First-principles data

[PBEsol] AlLa₃O₆ [R3̄], under 9 GPa: volume = 13.1 Å³ per atom
[PET-OMat-S (machine-learned potential)] NiCuCoTi [F4̄3m] (remark: without LO-TO splitting): highest zone-center phonon = 247 cm⁻¹